DFT results

crystal, space group, system, functional, result
Sr2Ca2As2O, I4/mmm, at 300 K, r2SCAN+rVV10, lattice component of thermal conductivity (κl) 4.2 W/(m·K); phonon thermal conductivity of the isotopically pure crystal 4.3 W/(m·K); κ_lat (grain size 100 nm) 3.0 W/(m·K); phononic thermal diffusivity 2.7 mm²/s; ρc_v 1.59 MJ/(m³ K); heat-capacity-weighted anharmonic linewidth-to-frequency ratio in percent 1.5
Ba3CaSn2, #72, calculated at 600 K, DFT (r2SCAN), median mean free path (MFP) of heat-conducting phonons 8.7 nm; thermal-conductivity-weighted median phonon group velocity 1.6 km s⁻¹; median phonon scattering time for heat-carrying modes 5.0 ps